{"formula": "m-HfO2(-111), clean before modification, with 5.3 O nm⁻² converted to 2 Cl each", "case": "1.31 nm² cell", "xc": "r2SCAN+rVV10", "remark": "a rebuilt layer, which a real surface needn't reach; from a provisional projection", "mean Cl-Hf ICOHP for added Cl bonded to 2 Hf [eV]": -3.56, "ICOBI_avg (Cl–Hf) for added Cl with 2 Cl–Hf bonds": 0.53}